tungsten molybdenum selenide (WMoSe<sub>4</sub>) (space group P-6m2, No. 187), W vacancy defect, Δμ at the growth limit of lowest defect ΔH<sub>f</sub>
functional: r2SCAN+rVV10 with HSE06 band edges
remark: further charges may be stable
defect formation energy at mid-gap: 3.30 eV

Mg2SiO4 (space group P-3m1), interstitial H, in the growth that favours it most
functional: r2SCAN with HSE06 band edges
defect formation energy at mid-gap: 1.58 eV

monoclinic sulfur(VI) fluoride, F vacancy defect, 4i site at (0.07, 0, 0.29), under the growth conditions most favorable for the defect
functional: r2SCAN+rVV10 with HSE06 band edges
defect formation energy at mid-gap: 1.22 eV

titanite-type CaAlSiO<sub>4</sub>F, Si vacancy defect, Δμ at the growth limit of lowest defect ΔH<sub>f</sub>
functional: r2SCAN with HSE06 band edges
remark: further charges may be stable
defect formation energy at mid-gap: 5.63 eV